Compound  Case  Method  Average length of the bonds undergoing the stretching vibration [Å]
hydroxylated (101) face of α-cristobalite SiO$_{2}$ with 4.9 OH nm⁻² present as single silanols  band of the O-H stretch of weakly hydrogen-bonded OH bonded to Si (the lower in wavenumber of 2 such; 3 modes per cell) at the reacting site before the step O-SiMe3* + Al2Me6 → O-Al2Me5* + SiMe4 (earlier: SiMe3(NMe2) binds at O-H and loses NMe2 as HNMe2), 1.6 nm² cell  PBEsol  0.984